Simulation summary

Compound & Space group & Case & Method & Result \\
\hline
Hf5C4O & R-3m & -3% uniaxial strain along [11-20] & SOGGA & density of electronic states g(E) within roughly 0.2 eV on either side of the Fermi level 0.279 states/eV per atom \\
AgCrCuO4 & I-4 & - & PET-MAD-S 1.6 (machine-learned potential) & B0 65 GPa \\
β-Ga2Se3 & Cc & +1% axial strain along [010] at fixed cross-section & HSE06 & average nearest-neighbor distance ⟨dNN⟩ 2.387 Å; min. Ga–1NN distance 2.338 Å; longest Ga bond length in the first coordination shell 2.474 Å \\
AlGa2LuNi4 & R-3m & biaxial ε∥ = -1%, (10-10) plane & r2SCAN & out-of-plane strain normal to (10-10) 0.922 % \\
FeHSn & Pmma & - & HSE06 & density of electronic states g(E) within roughly 0.2 eV on either side of the Fermi level 0.198 states/eV per atom; degree of spin polarisation around EF 10.73 %; max. atomic spin moment ms 2.061 μB \\
Mg4SSe2Te & Aem2 & - & BLYP & median optical transition energy E_med 5.710 eV; relative energy vs. I-42m ordering 5.693 meV per atom \\
Ag4O5W & I4/m & biaxial ε∥ = +2%, (001) plane & rSCAN & calculated direct band gap 0.160 eV \\
AlMg2Rh & P6_3/mmc & - & OFR2 & density of electronic states g(E) within roughly 0.2 eV on either side of the Fermi level 0.569 states/eV per atom \\